Computed values

crystal, space group, case, method, remark, result
monoclinic CrN6Ta3Ti4, C2/m, -, r2SCAN, -, average nearest-neighbor distance around Cr (CN = 4) 2.062 Å; average nearest-neighbor distance around Ta (CN = 4) 2.136 Å
(001)-oriented monoclinic Cu2HfSSe2 surface, C2/m, t_film = 6.6 Å, PET-MAD-S 1.6+D3(BJ) (machine-learned potential), -, surface formation energy 0.6 J/m²
orthorhombic PtRhY, Imma, "neutral missing platinum atom, supercell size: 36 atoms", PBEsol, doubtful: it relaxed to a cell whose proportions differ from the given one's by over 8%, DOS within ~0.4 eV of EF 0.742 states/eV per atom
tetragonal AlGa3In4Se8, P-42m, "neutral aluminum on the indium site, vs. pure elements, 32 atoms/cell", r2SCAN, -, E_form 0.7 eV
Sc2Ir, Fd-3m, -, TPSS, -, DOS within ~0.4 eV of EF 0.798 states/eV per atom
orthorhombic B2MoSc, Amm2, "neutral scandium on the molybdenum site, vs. pure elements, 28 atoms/cell", r2SCAN, -, E_form 0.6 eV
CrAl, Fd-3m, -, mBJ, -, largest atomic spin magnetic moment 1.746 Bohr magnetons
AsGeSe, -, "tellurium substituting for arsenic in a sheet, 1 out of 12", HSE06, doubtful: it includes the strain energy of another functional's geometry, substitution energy E_sub 1.0 eV
Mn2Pt2Ni7, C2/m, -, r2SCAN, -, cell volume per atom 12 Å³/atom
rhombohedral Au2Pt3, R-3m, -, r2SCAN, -, formation energy from the elements 0.0 eV per atom
trigonal La2LuO9Y3, P3m1, "neutral missing lanthanum atom (site 1 of 2), vs. pure elements, 45 atoms/cell", r2SCAN, -, E_form 13.7 eV
orthorhombic ordered BaS0.5Te0.5, Pmmn, -, TASK, -, calculated Eg 3.0 eV
monoclinic SSe2TeZr2, Cm, "two-dimensional structure, thickness of 2 layers", r2SCAN, doubtful, E_vac − E_CBM 5.2 eV
monoclinic Co3Ge4Nb4Pt, Pm, -, SevenNet-l3i5 (machine-learned potential), -, cell volume per atom 15 Å³/atom
monoclinic S6Se2Sn3Ta, Pm, -, mTASK, -, reflectivity R(λ = 589 nm) 17.66 %; n at 589 nm 2.077; k at 589 nm 0.788; n at 193 nm 2.711; k at 193 nm 1.347
Pd4Au3Al, I4/mmm, "(100) surface, 6.1 Å film", r2SCAN, -, surface formation energy 1.4 J/m²